{"formula": "SnZn₂Pt₉", "sg": "P4/mmm", "case": "neutral Pt-site vacancy (site 4 of 4), 24-atom supercell", "xc": "DFT-HSE06", "DOS within ~0.4 eV of E_F [states/eV per atom]": 0.520}
{"formula": "Ba2Pd6SnSb", "sg": "C2/m", "xc": "DFT-r2SCAN", "DOS within ~0.4 eV of E_F [states/eV per atom]": 0.419}
{"formula": "AlNb₄C₃ MAX phase", "case": "Li incorporated on the Nb sublattice (3-fold site), 12.5% Li doping", "xc": "DFT-PBEsol", "DOS within ~0.4 eV of E_F [states/eV per atom]": 0.312}
{"formula": "In₄Pd₂Sc₃", "sg": "P6̄", "case": "neutral Sc on the Pd site (next to 3 In and 6 Sc), 27-atom supercell", "xc": "DFT-HSE06", "DOS within ~0.4 eV of E_F [states/eV per atom]": 0.372}